LiGaI3 (space group P2_1/m, #11)
functional: PBE
ΔE_f: -0.78 eV/atom

Li8Al4Te (space group R-3m, #166)
functional: PBE
ΔE_f: -0.33 eV/atom

Mg4TiSi3O12 (space group P1, #1)
functional: HSE06
ΔE_f: -2.93 eV/atom

Sr2NiCoO5 (space group Ima2, #46)
functional: r2SCAN+U
ΔE_f: -2.03 eV/atom

K3Fe4S6 (space group C2/m, #12)
functional: PBEsol
ΔE_f: -0.78 eV/atom

FeO2 (space group P2/c, #13)
functional: r²SCAN
ΔE_f: -1.38 eV/atom

Lu4MgCo2Cd2 (space group P2/m)
functional: r²SCAN
ΔE_f: -0.21 eV/atom

Zr2NiAs2 (space group P63/mmc)
functional: r2SCAN+rVV10
ΔE_f: -1.16 eV/atom

FeMoI5 (space group C2/m, #12)
functional: r2SCAN+U+rVV10
ΔE_f: -0.41 eV/atom

Ca5Y4O11 (space group C2/m, #12)
functional: r²SCAN
ΔE_f: -3.49 eV/atom

V2F7 (space group C2/c, #15)
functional: r2SCAN+U
ΔE_f: -3.07 eV/atom

Pt2IBr7 (space group P1, #1)
functional: HSE06+D3
ΔE_f: -0.11 eV/atom

ZnReF6 (space group P4/m, #83)
functional: r²SCAN
ΔE_f: -2.35 eV/atom

Zr4PtSi4 (space group Amm2, #38)
functional: r²SCAN
ΔE_f: -1.06 eV/atom

chalcopyrite ZnSiAs2
functional: r2SCANh
ΔE_f: -0.30 eV/atom
expt.: formation enthalpy = -92.9 kJ/mol, or -0.241 eV/atom

alpha-Bi
functional: PBE
ΔE_f: 0.00 eV/atom

BaSrScNbO6 (space group F-43m, #216)
functional: HSE06
ΔE_f: -3.23 eV/atom

HgCrF5 (space group C2/c)
functional: r2SCAN+U
ΔE_f: -2.40 eV/atom

NaMnWBr6 (space group P312, #149)
functional: r2SCAN+U
ΔE_f: -1.10 eV/atom

RhIr3PbB4 (space group P-1)
functional: PBE
ΔE_f: -0.16 eV/atom

VReCl6 (space group P-31m, #162)
functional: r2SCAN+U
ΔE_f: -1.16 eV/atom

PdRuF6 (space group R-3, #148)
functional: r²SCAN
ΔE_f: -1.79 eV/atom

Mo3Se4 (space group R-3)
functional: r²SCAN
ΔE_f: -0.60 eV/atom

V2Ga (space group I4/mcm, #140)
functional: PBE
ΔE_f: -0.06 eV/atom